First-principles data

formula & space group & case & theory & remark & electron affinity χ [eV] & measured \\
\hline
ZnKP & - & (11$\bar{2}$0) thin film, approx. thickness 8 Å, Cs instead of the outermost K & r2SCAN & - & 1.5 & - \\
Al$_{6}$AsSb$_{5}$ & C2 & (100) face, thickness t = 6.4 Å & HSE06 & - & 4.8 & - \\
YLiI$_{4}$ & P2/m & two-dimensional structure, 2-layer & r2SCAN & - & 4.0 & - \\
β-GaAgO$_{2}$ & - & (100) face, thickness t = 5.5 Å & r2SCAN & - & 4.9 & - \\
AlCrF$_{6}$ & R$\bar{3}$ & (11$\bar{2}$0) face, thickness t = 7.4 Å & r2SCAN & - & 6.2 & - \\
MgNaCsO$_{2}$ & C2/c & (001) face, thickness t = 9.7 Å & PBEsol & - & 1.6 & - \\
Ga2AlP3 & Cc & (010) surface, 5.8 Å film & HSE06 & - & 4.8 & - \\
Pt$_{3}$VS$_{2}$Se$_{6}$ & Pm & two-dimensional structure, thickness 1 layer & LDA & - & 5.2 & - \\
AlCdAsSe & R3m & (11$\bar{2}$0) face, thickness t = 6.2 Å & PBEsol+D3 & - & 4.2 & - \\
Mo$_{2}$S$_{3}$Te & P2/m & two-dimensional structure, 3-layer & N12-SX & doubtful & 4.5 & - \\
Ag$_{2}$MgSiS$_{4}$ & I$\bar{4}$2m & (100) face, thickness t = 5.5 Å & HSEsol & - & 3.1 & - \\
ZnMgO$_{2}$ & P$\bar{4}$m2 & (100) face, thickness t = 8.1 Å & r2SCAN & - & 3.3 & - \\
MnCaOS & Cmc2$_{1}$ & (100) face, thickness t = 7.5 Å & PBEsol & not the ground state; doubtful: the cells may differ in a second way, such as a distortion that only some of them made, so their differences needn't come from the stated change & 3.0 & - \\
YO$_{2}$ & C2/m & (010) face, thickness t = 5.6 Å & vdW-DF2 & - & 2.4 & - \\
RbGeSbBr$_{6}$ & P312 & (11$\bar{2}$0) face, thickness t = 10.8 Å & PBEsol+D3(BJ) & - & 3.8 & - \\
γ-CuI & - & (110) face, thickness t = 10.5 Å & PBEsol & - & 3.0 & CuI (F-43m): electron affinity 3 eV \\